formula & space group & functional & remark & result \\
\hline
MgY2Te4 & R-3m & BEEF-vdW & - & directional harmonic mean hole mass ⟨1/mh*⟩⁻¹ 0.737 mₑ; VRH shear modulus G 11.13 GPa; Hill Young's modulus EH 27.43 GPa; C11 58.78 GPa; C12 14.23 GPa \\
Ge₂HfO₄ & P4₂/mbc & DFT-PBEsol & doubtful & directional harmonic mean hole mass ⟨1/mh*⟩⁻¹ 1.411 mₑ \\
glaserite-type Cs₁.₅Na₀.₅MoO₄ & - & DFT-r2SCAN & doubtful & directional harmonic mean hole mass ⟨1/mh*⟩⁻¹ 4.123 mₑ \\
YAl2ScO6 & P1 & optB88-vdW & doubtful & directional harmonic mean hole mass ⟨1/mh*⟩⁻¹ 5.328 mₑ \\
NaIH₆ & R3̄m & r2SCAN-L & - & directional harmonic mean hole mass ⟨1/mh*⟩⁻¹ 0.555 mₑ \\
ZnIr₂Se₄ & Fd3̄m & DFT-r2SCAN & - & directional harmonic mean hole mass ⟨1/mh*⟩⁻¹ 1.154 mₑ \\
cadmium cyanamide & I4̄2d & DFT-r2SCAN & - & directional harmonic mean hole mass ⟨1/mh*⟩⁻¹ 1.707 mₑ \\
YCoH₆ & R3̄m & vdW-DF2 & - & directional harmonic mean hole mass ⟨1/mh*⟩⁻¹ 0.445 mₑ; VRH shear modulus G 44.92 GPa; Hill Young's modulus EH 112.6 GPa; C11 158.6 GPa; C12 45.96 GPa \\
ZnGa2SnN4 & I-4 & mBJ & - & directional harmonic mean hole mass ⟨1/mh*⟩⁻¹ 0.439 mₑ \\
Cs₂NaAsBrCl₅ & I4mm & r2SCAN-L & doubtful & directional harmonic mean hole mass ⟨1/mh*⟩⁻¹ 2.377 mₑ \\
Rb₂CaF₄ & I4/mmm & DFT-PBEsol & doubtful & directional harmonic mean hole mass ⟨1/mh*⟩⁻¹ 4.780 mₑ \\
Rb₂SeO₂F₄ & I4/mmm & DFT (LDA) & doubtful & directional harmonic mean hole mass ⟨1/mh*⟩⁻¹ 3.869 mₑ \\
chalcopyrite LiInS2 & I-42d & DFT-PBEsol & - & directional harmonic mean hole mass ⟨1/mh*⟩⁻¹ 0.616 mₑ; VRH shear modulus G 16.13 GPa; Hill Young's modulus EH 42.60 GPa; C11 49.09 GPa; C12 30.79 GPa \\
ordered Cs₁.₅Rb₀.₅N₃Cl & P4 & DFT (LDA) & doubtful & directional harmonic mean hole mass ⟨1/mh*⟩⁻¹ 2.163 mₑ \\
CsMgTlF₄ & I4mm & DFT-r2SCAN & - & directional harmonic mean hole mass ⟨1/mh*⟩⁻¹ 1.271 mₑ \\
Na2MgSiTe4 & I-42m & r2SCAN+D4 & - & directional harmonic mean hole mass ⟨1/mh*⟩⁻¹ 0.654 mₑ \\